Simulation summary

With r2SCAN, we obtain for a Zn-on-In substitution (Zn(In)) in ordered In0.25Al0.75P (P-43m) (an ordered alloy) a distance from the Zn atom to its nearest neighbour, P (charge 0) of 2.36 Å, a displacement of the Zn atom from the lattice site (charge 0) of 0.05 Å, a distance from the Zn atom to its nearest neighbour, P (charge -1) of 2.38 Å and a displacement of the Zn atom from the lattice site (charge -1) of 0.01 Å.